Q: What does r2SCAN give for SnHf$_6$Sb$_2$ (P$\bar{6}$2m)?
A: The color coordinate L* is 82, the CIELAB red-green coordinate a* is -6, the color parameter b* is 18 and the chroma in the CIE L*a*b* colour space is 18.

Q: What does r2SCAN give for Au$_6$Ba$_2$Si$_3$ (P$\bar{6}$2m)?
A: The color coordinate L* is 74, the CIELAB red-green coordinate a* is 5, the color parameter b* is 7 and the chroma in the CIE L*a*b* colour space is 9.